Pd₃Bi₂Se₂ (space group C2/m, no. 12) was studied in PBE, where its average distance from Bi to its 6 nearest neighbors equals 2.946 Å. BiSbSeTe₂ (space group Pm, no. 6) was studied in PBE, where its average distance from Bi to its 6 nearest neighbors equals 3.102 Å. Within PBEsol, InBiTaSbO₈ (space group Cm, no. 8) is found to have an average distance from Bi to its 6 nearest neighbors of 2.385 Å and an average distance from In to its 6 nearest neighbors of 2.299 Å. Ge₂ScBiSeTe₄ (space group Cm, no. 8) was studied in PBEsol, where its average distance from Bi to its 6 nearest neighbors equals 3.036 Å and its average distance from Sc to its 6 nearest neighbors equals 2.897 Å. Within PBEsol, Bi₂TaSbO₈ (space group Cm, no. 8) is found to have an average distance from Bi to its 6 nearest neighbors of 2.398 Å. Sr₂Hf₂Pb₂Bi (space group Cc, no. 9) was studied in PBE, where its average distance from Bi to its 6 nearest neighbors equals 3.195 Å.